Formula & Space group & System & Method & Remark & ¹¹⁹Sn isotropic hyperfine parameter [MHz] & Anisotropic ¹¹⁹Sn hyperfine coupling constant b (A∥ = a + 2b) [MHz] \\
\hline
rutile tin(IV) oxide & P4$_2$/mnm & Zn substituting for Sn, charge -1, spin 1/2, about Cs symmetry, nucleus: Sn with 6 O at 2.01 to 2.08 Å, 4.69 Å from the atom with the most spin & DD-PBE0 on HSE06 geometries & the isotropic part lacks core polarization & 15.9 & 0.36 \\